Calculated properties

NiAs-type titanium monotelluride; WC; density of states within about 0.2 eV of the Fermi level: 0.723 states/eV per atom